Simulation summary

Compound	Space group	Case	Functional	Remark	Formation energy [eV]
Hf2ZnC	R-3m	neutral point defect v_Zn, 28-atom supercell, referenced to the pure elements	r2SCAN	-	1.64
Ta3V4Sn	P4/mmm	neutral point defect Sn_V, 32-atom supercell, referenced to the pure elements	r2SCAN+SOC	doubtful: it includes the strain energy of another functional's geometry	1.11
La8Rh3Co	R-3m	neutral point defect Co_Rh, 24-atom supercell, referenced to the pure elements	HSE06	doubtful: it includes the strain energy of another functional's geometry	2.42
In6NP3As2	Cm	neutral In vacancy (site 1 of 6), 36-atom cell, from the pure elements	r2SCAN+D3(BJ)-ATM	doubtful	2.88
Ba2PbB6O12	R-3	neutral point defect v_O (next to 1 B), 42-atom supercell, referenced to the pure elements	MACE-MPA-0 (machine-learned potential)	-	6.13
Sn2S3	-	neutral point defect v_Sn (6-fold site) in a sheet, 30-atom simulation cell, S-rich chemical potentials	TPSS	doubtful: it includes the strain energy of another functional's geometry	1.49
Mn2PtNi9	Cmmm	neutral point defect Pt_Ni (site 4 of 4), 24-atom supercell, referenced to the pure elements	r2SCAN	-	-0.19
HfGe3Si2N8	R3m	neutral point defect Hf_Ge, 28-atom supercell, referenced to the pure elements	TPSS	doubtful: it includes the strain energy of another functional's geometry	-2.62
Ba2SrCa	F-43m	neutral Ba-on-Sr antisite, 32-atom cell, from the pure elements	r2SCAN+SOC	-	0.09
CaPtAs	P-6m2	neutral point defect Pt_As (site 2 of 2), 36-atom supercell, referenced to the pure elements	r2SCAN-L	doubtful: it includes the strain energy of another functional's geometry	1.50
BaCaGa2Si2	P63/mmc	neutral point defect v_Si, 36-atom supercell, referenced to the pure elements	HSE06	doubtful: it includes the strain energy of another functional's geometry	1.70
Sn5Ge11	P-4m2	neutral point defect v_Sn (site 2 of 3), 32-atom simulation cell, Sn-rich chemical potentials	MACE-MPA-0 (machine-learned potential)	-	1.55
Au3In2Sb	C2/m	neutral point defect v_Sb, 36-atom supercell, referenced to the pure elements	r2SCAN	doubtful	0.76
ScAgPtO4	Imma	neutral O vacancy (next to 1 Ag, 2 Pt and 1 Sc), 28-atom cell, from the pure elements	PBEsol	-	2.19
Mg3Cd2Zn2O7	Cm	neutral point defect v_Mg (site 1 of 3), 42-atom supercell, referenced to the pure elements	LDA	doubtful: it includes the strain energy of another functional's geometry	9.08
Hg3S2Se	Cm	neutral point defect v_Se, 36-atom supercell, referenced to the pure elements	HSE06	doubtful: it includes the strain energy of another functional's geometry	1.79
Cu6SnO8	Fm-3m	neutral point defect Sn_Cu, 30-atom supercell, referenced to the pure elements	BEEF-vdW	doubtful: it includes the strain energy of another functional's geometry	-0.36
HfAs	R3m	neutral point defect Hf_i, 28-atom simulation cell, Hf-rich chemical potentials	PET-OMAD-S (machine-learned potential)	-	3.62
Zr3S	P1	neutral point defect S_i, 32-atom simulation cell, S-rich chemical potentials	r2SCAN+D3(BJ)-ATM	-	-0.78
Ta3Nb5P8	Amm2	neutral point defect v_P (site 3 of 6), 32-atom supercell, referenced to the pure elements	BEEF-vdW	-	4.05
TiRhPdGa	I-4m2	neutral point defect v_Ga, 32-atom supercell, referenced to the pure elements	AM05	doubtful: it includes the strain energy of another functional's geometry	2.57
SrRhGe2Si	I4mm	neutral point defect v_Ge, 25-atom supercell, referenced to the pure elements	PBEsol	-	2.07
Mo4Se5Te3	Pm	neutral point defect v_Te (site 2 of 3), 24-atom supercell, referenced to the pure elements	PET-OMat-S (machine-learned potential)	doubtful: it includes the strain energy of another functional's geometry	2.30
Ti4GeSb7	Pm	neutral point defect v_Ti (site 3 of 4), 24-atom supercell, referenced to the pure elements	MACE-MPA-0 (machine-learned potential)	-	1.78